Compound & Space group & Case & Method & Result \\
\hline
rhombohedral CaZrP2(11-20) surface & R3m, no. 160 & 9.4 Å film & GGA-PBEsol & density of states within about 0.2 eV of the Fermi level 0.262 states/eV per atom \\
tetragonal V2NiCu & P4/mmm, no. 123 & - & r2SCAN+rVV10 & density of states within about 0.2 eV of the Fermi level 0.872 states/eV per atom; mean Fermi velocity 3.564 10⁵ m/s \\